DFT results

ferroelectric orthorhombic HfO2, W-for-Hf substitution, charge -2, spin 1, about C1 symmetry, nucleus: O with 3 Hf at 2.12 to 2.24 Å and 1 W at 2.20 Å, 2.2 Å from the atom with the most spin / PBEsol on HSE06 geometries (remark: this charge is never the stable one; the electron may be partly the host's own) / isotropic ¹⁷O hyperfine coupling a: -4.29 MHz / axial ¹⁷O hyperfine coupling b (A∥ = a + 2b): 2.28 MHz / quadrupole coupling eQVzz/h of ¹⁷O: 1.38 MHz / net spin on the atom (in its Voronoi cell): 0.079 electrons
a-InGaO (In:Ga = 1:5), O atom (bonded to 2 In and 1 Ga; 2.77 Å from the defect) at an O vacancy holding one H (charge +1; as H on metal; the missing O was bonded to 3 Ga; nearest metals Ga at 2.0 Å, Ga at 2.1 Å, Ga at 2.2 Å, In at 3.5 Å and In at 3.7 Å) / HSE06 on r2SCAN geometries (remark: such values missed their lab check; a learned potential made the glass) / quadrupole coupling C_Q of ¹⁷O: 5.55 MHz